First-principles data

formula; symmetry; case; theory; remark; CBM effective mass [mₑ]
La1 O8 Ta2 Y1; C2, #5; -; SOGGA11; -; 1.71
In1 S3 Sc1; Cmc21, #36; -; r2SCAN+rVV10; -; 1.21
Ga2 In2 S3 Se1; Cm, #8; -; EV93; -; 0.23
Pb5 S1 Se4; I4/m, #87; -; WC; -; 0.12
Ag3ScAl2O6; C2/m; -; DFT (LDA); -; 0.52
Ir1 Sb1 Te1; P213, #198; -; DFT-r2SCAN; -; 1.05
La2 O7 Si2; P43212, #96; -; DFT-r2SCAN; doubtful: two programs disagree under PBEsol; 2.99
Hf1 Pt1 Se6 Sn1; R3, #146; isolated sheet, 3 layers; r2SCAN+D3(BJ); -; 1.47